Simulation summary

HSE06 hybrid DFT predicts that Cu2ZrCl6 [P-1] has a calculated band gap of 2.79 eV.